Formula; Symmetry; System; Theory; DOS within ~0.2 eV of E_F [states/eV per atom]; Spin polarisation near the Fermi level [%]; Maximum spin magnetic moment on a single atom [Bohr magnetons]
As2CoMnSb2; #6; pressurized to 12 GPa; DFT-PBEsol; 0.586; -43.81; 0.737